crystal & case & functional & remark & result \\
\hline
bare Ru(0001) & reaction [C2H5S]* + HfCp(NMe2)3 → NMe2* + [C2H5S]Hf(C5H5)(NMe2)2 (HfCp(NMe2)3 = (cyclopentadienyl)tris(dimethylamido)hafnium) at a full inhibitor layer of ethanethiol (bound by EtSH → C2H5S* + ½ H2; 6.3 per nm²), 1.57 nm² cell & optB88-vdW//r²SCAN+rVV10 & not checked against measurements; a structure isn't fully relaxed; an inhibitor lifts off the surface, over an unknown barrier; from a constrained structure, not a true saddle & transition-state energy (relative to the separated reactants) 4.43 eV; activation barrier (from the adsorbed state) 5.24 eV \\
a-Al$_2$O$_3$ slab with 7.2 surface OH per nm² & reaction [C4H7O2]* + Mo(CO)6 → [C4H7O2]Mo(CO)5* + CO at a full inhibitor layer of butanoic acid (bound by nPrCOOH + OH* → C4H7O2* + H2O; 4.5 per nm²), less one molecule per cell,, surface cell area 1.11 nm² & r²SCAN+rVV10 & not checked against measurements; an unconfirmed saddle; one patch of a glass that a learned potential made; the reference layer relaxed to a lower form; the slab has a lower form & transition-state energy (relative to the separated reactants) 0.75 eV; activation barrier (from the adsorbed state) 1.64 eV \\
amorphous SiO2 with 4.1 OH per nm² & reaction O-H* + Ru(acac)3 → O-Ru(acac)2* + Hacac (Ru(acac)3 = tris(acetylacetonato)ruthenium) at a full inhibitor layer of acetic acid (bound by AcOH + OH* → C2H3O2* + H2O; 3.4 per nm²), less one molecule per cell,, 1.45 nm² cell & rev-vdW-DF2//r²SCAN+rVV10 & not checked against measurements; one patch of a glass that a learned potential made; the slab has a lower form; the top may be a constrained point on the way into the layer & transition-state energy (relative to the separated reactants) 0.74 eV \\
amorphous HfO2 with 6.7 OH per nm² & reaction O-[C3H9Si]* + HfCp(NMe2)3 → O-Hf(C5H5)(NMe2)2* + [C3H9Si]NMe2 (HfCp(NMe2)3 = (cyclopentadienyl)tris(dimethylamido)hafnium) at a full inhibitor layer of (dimethylamino)trimethylsilane (bound by SiMe3(NMe2) + H* → SiC3H9* + C2H7N; 2.5 per nm²), less one molecule per cell,, 1.19 nm² cell & optB88-vdW//r²SCAN+rVV10 & not checked against measurements; from a constrained structure, not a true saddle; one patch of a glass that a learned potential made; the true top may be higher & transition-state energy (relative to the separated reactants) 0.73 eV; activation barrier (from the adsorbed state) 2.14 eV \\
amorphous Si$_3$N$_4$, surface groups: 4.3 NH$_2$/nm² + 4.3 NH/nm² & reaction RuO4 → RuO4* (in which the surface's Si-N bond parts) at a full inhibitor layer of 2,2,6,6-tetramethyl-3,5-heptanedione (enol) (bound by Hthd + NH2* → C11H19O2* + NH3; 1.7 per nm²), surface cell area 1.16 nm² & HSE06-D3(BJ)//r²SCAN+rVV10 & not checked against measurements; a structure isn't fully relaxed; from a constrained structure, not a true saddle; its edge-sharing tetrahedra may be unusually reactive; its electronic state is in doubt; one patch of a glass that a learned potential made; other bonds change too; the slab has a lower form & transition-state energy (relative to the separated reactants) 2.10 eV; activation barrier (from the adsorbed state) 2.48 eV; shift of the transition-state energy by the inhibitor (inhibited less uninhibited surface, each at its best site) 1.55 eV \\
clean tungsten (110) surface & reaction HfCp(NMe2)3 → C11H22HfN3* + H* (by C-H scission; HfCp(NMe2)3 = (cyclopentadienyl)tris(dimethylamido)hafnium) at a full inhibitor layer of hexafluoroacetylacetone (enol) (bound by Hhfac → C5HO2F6* + ½ H2; 2.0 per nm²), less one molecule per cell,, surface cell area 1.48 nm² & optB88-vdW//r²SCAN+rVV10 & not checked against measurements; an unconfirmed saddle & transition-state energy (relative to the separated reactants) -1.23 eV; activation barrier (from the adsorbed state) 1.16 eV; shift of the transition-state energy by the inhibitor (inhibited less uninhibited surface, each at its best site) 1.29 eV \\
bare Cu(111) & reaction HfCp(NMe2)3 → Hf(C5H5)(NMe2)2* + NMe2* (HfCp(NMe2)3 = (cyclopentadienyl)tris(dimethylamido)hafnium) at a full inhibitor layer of acetylacetone (enol) (bound by Hacac → C5H7O2* + ½ H2; 2.7 per nm²), less one molecule per cell,, 1.48 nm² cell & optB88-vdW//r²SCAN+rVV10 & not checked against measurements; an unconfirmed saddle; the inhibitors move aside, over an unknown barrier & transition-state energy (relative to the separated reactants) 0.15 eV; activation barrier (from the adsorbed state) 1.46 eV; shift of the transition-state energy by the inhibitor (inhibited less uninhibited surface, each at its best site) 0.55 eV \\
hydroxylated m-ZrO$_2$(-111), bridging OH coverage 4.5 nm⁻² & reaction Ru(tmm)(CO)3 → Ru(tmm)(CO)2* + CO (Ru(tmm)(CO)3 = tricarbonyl(trimethylenemethane)ruthenium) at a full inhibitor layer of 3-hexyne (bound by hexyne + H* → C6H11*; 3.0 per nm²), less one molecule per cell,, surface cell area 1.33 nm² & r²SCAN+rVV10 & not checked against measurements; an unconfirmed saddle; the reference layer relaxed to a lower form & transition-state energy (relative to the separated reactants) 1.46 eV; activation barrier (from the adsorbed state) 2.13 eV; shift of the transition-state energy by the inhibitor (inhibited less uninhibited surface, each at its best site) 0.76 eV \\
clean molybdenum (110) surface & reaction Hf(NMe2)4 → Hf(NMe2)3* + NMe2* (Hf(NMe2)4 = tetrakis(dimethylamido)hafnium) at a full inhibitor layer of acetic acid (bound by AcOH → C2H3O* + O* + ½ H2; 3.9 per nm²), surface cell area 1.54 nm² & optB88-vdW//r²SCAN+rVV10 & not checked against measurements; an unconfirmed saddle & transition-state energy (relative to the separated reactants) -0.30 eV; activation barrier (from the adsorbed state) 0.78 eV; shift of the transition-state energy by the inhibitor (inhibited less uninhibited surface, each at its best site) 2.46 eV \\
bare TiN(100) & reaction Mo(cht)(CO)3 → Mo(cht)(CO)2* + CO* (Mo(cht)(CO)3 = tricarbonyl(cycloheptatriene)molybdenum) at a full inhibitor layer of butanethiol (bound by BuSH → C4H9S* + ½ H2; 5.6 per nm²), 1.78 nm² cell & optB88-vdW//r²SCAN+rVV10 & not checked against measurements; from a constrained structure, not a true saddle; its electronic state is in doubt; the reference layer relaxed to a lower form & transition-state energy (relative to the separated reactants) 6.43 eV; activation barrier (from the adsorbed state) 7.02 eV; shift of the transition-state energy by the inhibitor (inhibited less uninhibited surface, each at its best site) 7.28 eV \\
Si(100)-(2×1), with one H on each dimer atom & reaction Si-H* + MoCl5 → Si-Cl* + MoHCl4 at a full inhibitor layer of butylphosphonic acid (bound by BuPO3H2 + H* → PC4H10O3* + H2; 5.1 per nm²), less one molecule per cell,, 1.18 nm² cell & rev-vdW-DF2//r²SCAN+rVV10 & not checked against measurements; a structure isn't fully relaxed; from a constrained structure, not a true saddle & transition-state energy (relative to the separated reactants) 1.74 eV; activation barrier (from the adsorbed state) 2.37 eV; shift of the transition-state energy by the inhibitor (inhibited less uninhibited surface, each at its best site) 1.80 eV \\
Si$_{36}$N$_{22}$C$_{28}$H$_{54}$ model of a-SiCN:H at 39 at% H & reaction Si-H + HF → Si-F + H2 of one molecule with one Si-H bond, at one 1.5 Å bond picked for a low product, with the attacked Si bonded to 1 H, 2 N and 1 C, and the leaving H to 1 Si & PBE0-D3(BJ) on r²SCAN+rVV10 geometries & barely checked against measurements; the glass is a bond-switching model; probably about 0.2 eV too low, to judge by coupled cluster on molecules & transition-state energy (relative to the free gas and the empty glass) 1.13 eV; activation barrier (from the molecule's lowest state beside the bond) 1.49 eV \\